crystal & space group & system & functional & remark & result \\
\hline
elemental silicon & - & $\mathrm{O_{i}}$–$\mathrm{Al_{Si}}$ complex, charge 0, spin 1/2, about Cs symmetry, nucleus: Si with 4 Si at 2.31 to 2.36 Å, 2.31 Å from the atom with the most spin & DD-PBE0 on HSE06 geometries & this charge is never the stable one; probably depends on the cell's size; sensitive to the k-mesh & Voronoi spin population of the atom 0.034 electrons \\
monoclinic HfO2 & P21/c & S on O's site, charge +3, spin 1/2, on the O site with 3 Hf at a mean 2.08 Å, about C1 symmetry, nucleus: Hf with 6 O at 2.01 to 2.29 Å and 1 S at 2.49 Å, 2.49 Å from the atom with the most spin & HSE06 & this charge is never the stable one & Voronoi spin population of the atom -0.001 electrons; d-projected spin magnetization within the atom's PAW sphere -0.002 electrons \\
4H-carborundum & - & $\mathrm{H_{i}}$–$\mathrm{H_{i}}$ complex, 4H polytype, charge -1, spin 1/2, about C1 symmetry, nucleus: Si with 1 H at 1.81 Å and 4 C at 1.89 to 1.94 Å, 3.88 Å from the atom with the most spin & r2SCAN on HSE06 geometries & this charge is never the stable one & Voronoi spin population of the atom 0.028 electrons \\
β-trisilicon tetranitride & - & $\mathrm{V_{N}}$–$\mathrm{C_{Si}}$ complex, charge 0, spin 1/2, on the N site with 3 Si at a mean 1.73 Å, about Cs symmetry, nucleus: Si with 4 N at 1.73 to 1.74 Å, 5.17 Å from the atom with the most spin, mean of 2 alike & DD-PBE0 on HSE06 geometries & - & Voronoi spin population of the atom 0.002 electrons \\
α-quartz silicon(IV) oxide & P3$_2$21 & $\mathrm{P_{Si}}$–$\mathrm{Ge_{Si}}$ complex, charge 0, spin 1/2, about C1 symmetry, nucleus: P with 4 O at 1.49 to 1.55 Å, part of the defect, 3.17 Å from the atom with the most spin & r2SCAN on HSE06 geometries & this charge is never the stable one & Voronoi spin population of the atom 0.009 electrons \\